Calculated properties

We ran r²SCAN+rVV10 on tetragonal Fr2AuCl4 [P4/mmm, no. 123] and found that its Néel transition temperature is 24 K, its magnetic transition temperature (MFA) is 45 K, its θCW is -45 K, its magnon bandwidth W is 23 meV, its maximum magnon velocity is 19 km/s and its min. magnon speed is 1.6 km/s.
We ran r²SCAN+U on monoclinic La2CuPdO6 [P2_1/c, no. 14] and found that its Néel transition temperature is 29 K, its magnetic transition temperature (MFA) is 44 K, its θCW is -32 K, its magnon bandwidth W is 25 meV, its maximum magnon velocity is 16 km/s and its min. magnon speed is 4.9 km/s.
When monoclinic ZnFe4F12 [C2/m, no. 12] is calculated with r²SCAN+U, the Néel transition temperature is 201 K, the magnetic transition temperature (MFA) is 307 K, the θCW is -315 K, the magnon bandwidth W is 38 meV, the maximum magnon velocity is 13 km/s and the min. magnon speed is 8.6 km/s.
When monoclinic Na2MnP5O15 [P2_1/m, no. 11] is calculated with r²SCAN+U, the Néel transition temperature is 2.5 K, the magnetic transition temperature (MFA) is 11 K, the θCW is -11 K, the magnon bandwidth W is 1.5 meV, the maximum magnon velocity is 1.1 km/s and the min. magnon speed is 0.07 km/s.